Simulation summary

diffusion of the pair of substitutional Zn and a vacancy on Si sites along the (211) twin boundary in C11b MoSi2; PBEsol (remark: not checked against measurements); migration barrier along [1$\bar{2}$0]: 1.66 eV; migration barrier along [21$\bar{5}$]: 1.66 eV; excess migration barrier over bulk for the easiest direction: 1.06 eV
BN [F-43m], O migration by the vacancy mechanism, path: the lowest for long-range travel, on N's site, paired with a vacancy of N, charge +2; PBEsol (remark: the pair may not be bound; not checked against measurements); E$_{m}$: 6.78 eV